Simulation summary

harmonic transition-state theory on r2SCAN+rVV10//rev-vdW-DF2 run on the reaction Al(hfac)(CH3)2* → Al(hfac)(CH3)* + CH3* on Al/Cu-terminated θ-CuAl2(101), hfac: hexafluoroacetylacetonate (remark: the same calculation in rev-vdW-DF2 missed its lab check on barriers; the barrier may be far too high, as the top wasn't joined to the reactant; no saddle, as the path falls straight to the products) finished: log10 of the forward rate constant in s⁻¹ (200 °C) = 6.1, log10 of the forward rate constant in s⁻¹ (300 °C) = 7.2, log10 of the forward rate constant in s⁻¹ (400 °C) = 7.9, log10 of the backward rate constant in s⁻¹ (300 °C, per site at unit coverages) = 2.2, log10 of the reaction probability per collision from the gas (300 °C) = 0.0
harmonic transition-state theory on r2SCAN+rVV10//rev-vdW-DF2 run on reaction MoH2(EtCp)2* → MoH(EtCp)2* + H* on Mo(110) precovered with 9.1 NH per nm², A = 1.75 nm² (remark: the same calculation in rev-vdW-DF2 missed its lab check on clean surfaces' barriers; the layer rearranges into a higher form than its reference, and a lower one may exist; an adsorbate's ring lies on the surface, and has nearly left its metal; the layer has a lower arrangement that the search missed; the barrier may be far too high, as the path may not begin at the reactant's lowest pose; may be too fast, as any rise to the separated fragments isn't counted) finished: log10 of the forward rate constant in s⁻¹ (200 °C) = 9.3, log10 of the forward rate constant in s⁻¹ (300 °C) = 10.0, log10 of the forward rate constant in s⁻¹ (400 °C) = 10.4
harmonic transition-state theory on r2SCAN+rVV10//rev-vdW-DF2 run on reaction SiH3Cl* → SiH3* + Cl* on Si-terminated MnP-type RhSi(011) (axes b < a < c) precovered with 4.4 PF3 per nm², A = 1.58 nm² (remark: the same calculation in rev-vdW-DF2 missed its lab check on clean surfaces' barriers; an adsorbed state may be short-lived) finished: log10 of the forward rate constant in s⁻¹ (200 °C) = -3.2, log10 of the forward rate constant in s⁻¹ (300 °C) = -0.7, log10 of the forward rate constant in s⁻¹ (400 °C) = 1.0
harmonic transition-state theory on RPBE//rev-vdW-DF2 run on reaction Rh(C2H4)2(acac)* → Rh(CH3C(O)CHC(CH2)O)(C2H4)2* + H* on Rh(211) precovered with 1.7 acac per nm², 1.78 nm² cell, acac: acetylacetonate (remark: may be too fast, as any rise to the separated fragments isn't counted; the reactant is unbound in this method, so this means little) finished: log10 of the forward rate constant in s⁻¹ (200 °C) = 5.1, log10 of the forward rate constant in s⁻¹ (300 °C) = 6.5, log10 of the forward rate constant in s⁻¹ (400 °C) = 7.5